Simulation summary

Task: estimate the r2SCAN+rVV10 result for the band of the rock of CH3 bonded to Si (the 2nd highest in wavenumber of 3 such; one mode per cell) at the reacting site after the step O-H* + SiMe3(NEt2) → O-SiMe2(NEt2)* + CH4 on OH-terminated amorphous SiO₂ (4.1 OH nm⁻²) (cell covering 1.5 square nanometres) (remark: such values missed their lab check in r2SCAN+rVV10; one small patch, and a learned potential made the glass; the product may have lower forms).
Answer: harmonic wavenumber 745 cm-1